First-principles data

At the r²SCAN+rVV10 level, Cs2GeSb2 (C2/c) shows a density of 4.65 g/cm³, an energy above competing phases of 35 meV/atom and a cohesive energy of 2.70 eV/atom.

At the r²SCAN level, Ti<sub>3</sub>Pt<sub>2</sub>CuInSn<sub>2</sub> (#44) shows a density of 9.10 g/cm³, an energy above competing phases of 38 meV/atom and a cohesive energy of 4.90 eV/atom.

At the r²SCAN level, Na<sub>2</sub>Ti<sub>2</sub>SbO<sub>3</sub>(PO<sub>4</sub>)<sub>3</sub> (#2) shows a density of 3.68 g/cm³, an energy above competing phases of 31 meV/atom and a cohesive energy of 5.44 eV/atom.

At the r²SCAN level, Sc6RuPd2 (P-62m) shows a density of 5.31 g/cm³, a cohesive energy of 4.85 eV/atom and a states at Fermi level of 1.547 per eV per atom.